Within r2SCAN, a neutral fluorine vacancy (next to 6 F and 3 Y) in trigonal F3Y [P-3c1, #165] (supercell size: 24 atoms) is found to have a net spin magnetic moment per cell of 1 μB and a maximum site-projected spin moment of 0.091 μB.
Within WC, rhombohedral AlInSe2 [R3m, #160] is found to have a calculated gap between the highest occupied and lowest unoccupied levels of 0.000 eV.
A sheet of CaTlI3 [P21/m] (4 layers) was studied in r²SCAN+rVV10, where its calculated lowest direct band-gap energy E_dir equals 3.542 eV.
tetragonal Mn6NbTa3Ti2 [I4mm, #107] was studied in MACE-MPA-0 (machine-learned potential), where its enthalpy of formation equals -0.29 eV per atom.